Calculated properties

α-cristobalite SiO2(101) with a single-silanol density of 4.9 nm⁻², band of the O-C stretch of CH3 bonded to O (mixed with the bend of OH bonded to Hf and Si; the lower in wavenumber of 2 such; one mode per cell) at the reacting site after the step O-Hf(OMe)3* + H2S → O-Hf(OMe)2(SH)* + MeOH (earlier: Hf(OMe)4 monomer binds at O-H and loses OMe as MeOH), 1.6 nm² surface cell
functional: r²SCAN+rVV10
remark: such values missed their lab check in r2SCAN+rVV10; the product may have lower forms
harmonic vibrational wavenumber ν̃: 1101 cm^-1

amorphous HfO2 with 6.7 OH per nm², band of the bend of OH bonded to Hf (mixed with the Hf-O stretch of OH bonded to Hf; bend of OH bonded to two Hf; one mode per cell) at the reacting site before the step O-H* + SiMe3(NMe2) → O-SiMe3* + HNMe2, 1.2 nm² cell
functional: r²SCAN+rVV10
remark: such values missed their lab check in r2SCAN+rVV10; one small patch, and a learned potential made the glass; less sure, as it couples to atoms that were held
harmonic vibrational wavenumber ν̃: 546 cm^-1